TiSi$_2$(001) (Strukturbericht C54, clean surface), Cl atom (in ClMoO2; bonded to Mo, and to Ti of the surface) of reacted MoO2Cl2 (split into ClMoO2 (on Si and Ti) and Cl (on Ti)), coverage 0.64 per nm² by r2SCAN ΔSCF on r2SCAN+rVV10 geometries (remark: its lab check passed, but had no case like this; the thin slab distorts; the surface is metastable, as it has a lower form; other products may be lower) => Cl 2p3/2 XPS peak position on a Fermi-referenced binding-energy scale calibrated with one measured line 199.18 eV